At the HSE06 level, a Pb_Te center in α-tellurium(IV) oxide (space group No. 92) (remark: this charge state isn't settled) shows a nearest-neighbour distance d_NN of Pb (neighbour: O), charge -2 of 2.29 Å and a Pb dopant offset from the lattice site at q = -2 of 0.38 Å. At the r2SCAN level, a Pb_Hf center in ordered Hf₀.₅Zr₀.₅O₂ (space group No. 4) (atomically ordered alloy) shows a nearest-neighbour distance d_NN of Pb (neighbour: O), charge 0 of 2.09 Å and a Pb dopant offset from the lattice site at q = 0 of 0.05 Å. According to DD-RSH-CAM, a Pb_La center in C-type lanthanum(III) oxide (lattice site of multiplicity 8 and Wyckoff letter a, bonded to 6 O, bond lengths averaging 2.45 Å) has a nearest-neighbour distance d_NN of Pb (neighbour: O), charge -3 of 2.53 Å and a Pb dopant offset from the lattice site at q = -3 of 0.76 Å. At the r2SCAN level, a Pb_Ba center in tetragonal barium titanium oxide (remark: the perfect host is probably unstable at 0 K) shows a nearest-neighbour distance d_NN of Pb (neighbour: O), charge 0 of 2.50 Å and a Pb dopant offset from the lattice site at q = 0 of 0.28 Å.